Computed values

With r2SCAN+rVV10, we obtain for 2H-MoSe2 (P63/mmc) with Tc on 4.17% of the Mo sites (6.7×10²⁰ cm⁻³) (bulk layered crystal, periodic array of neutral dopants, at the undoped r2SCAN+rVV10 lattice, second-lowest competing form, site symmetry -6m2) (remark: not checked against measurements) an energy relative to the preferred form with site symmetry mm2 of 0.08 eV, a mean nearest-neighbor distance of Tc of 2.508 Å and a displacement of Tc from the lattice site of 0.00 Å.